compound & space group & functional & plasma frequency [eV] & rms Fermi velocity [×10⁵ m/s] & resistivity times mean free path [×10⁻¹⁶ Ω m²] & lowest plasma frequency [eV] & highest plasma frequency [eV] & resistivity times mean free path along best axis [×10⁻¹⁶ Ω m²] \\
\hline
InPd$_3$Ba$_3$ & No. 63 & r2SCAN meta-GGA & 2.17 & 2.65 & 31.4 & 1.62 & 2.75 & 22.5 \\